Calculated properties

Compound & Symmetry & Functional & Density of states within about 0.2 eV of the Fermi level [states/eV per atom] \\
\hline
LaPdGeN & P4/nmm & HSE12s+SOC & 0.319 \\